PET-OMat-S (machine-learned potential) gives LaTi2Zn4 (I4/mmm) a shear modulus (Hill average) of 40.23 GPa, a Young's modulus (Hill average) of 102.1 GPa, an elastic constant C11 of 135.3 GPa, an elastic constant C12 of 60.59 GPa, an elastic constant C13 of 38.07 GPa and an elastic constant C33 of 121.5 GPa. r²SCAN predicts that BaPb$_3$S$_5$SeSr$_2$ (Cm, No. 8) has a volume of 28.7 Å³/atom. vdW-DF-cx predicts that Zn3CdIn2P2N8 (P1) (remark: doubtful: it includes the strain energy of another functional's geometry) has a formation energy of -0.46 eV/atom. PET-OMat-S (machine-learned potential) gives Ga$_2$MoTa$_2$V (P$\bar{4}$m2, No. 115) (remark: without LO-TO splitting) a highest zone-center phonon frequency of 284 cm-1. HSE06 gives GaHfRhRu (F$\bar{4}$3m, No. 216) (under biaxial strain of +3% in the (001) plane) (remark: without LO-TO splitting) a highest zone-center phonon frequency of 226 cm-1. r2SCAN+SOC gives AgInPdPt (I4/mmm, No. 139) a density of states within about 0.2 eV of the Fermi level of 0.298 states/eV per atom. HSE06 predicts that AgCoIrNi (Pmm2, No. 25) (ε_[010] = +1%, uniaxial) has a net magnetic moment of 1.06 μB/atom. SevenNet-l3i5 (machine-learned potential) gives Ca$_2$GeO$_{10}$PbZr$_2$ (P1, No. 1) (remark: doubtful: the cell and its end members may not have kept one structure) an energy of mixing from CaZrGeO5 and CaZrPbO5 in the P-1 structure of 21.74 meV/atom. MS0 predicts that Ag$_2$BaF$_8$ (I422, No. 97) has a volume of 17.9 Å³/atom. r²SCAN predicts that AsTeY$_2$ (R3m, No. 160) (in the Sc$_2$AsTe lattice) has a resistivity from phonons at 300 K (in the basal plane) of 21.39 μΩ cm, a resistivity from phonons at 300 K (along c) of 132.9 μΩ cm, an electron-phonon coupling constant λ of 0.257 and an electrons' mean free path at 300 K of 7.286 nm. GGA-PBEsol gives FeLa$_3$O (Pm$\bar{3}$m, No. 221) a lattice constant a of 4.917 Å, a density of 6.823 g/cm³, a mean distance to the nearest neighbour of 2.662 Å and a mean distance from Fe to its 12 nearest neighbours of 3.477 Å. r²SCAN gives NbTiGe (I4/mmm) a formation energy of -0.57 eV/atom.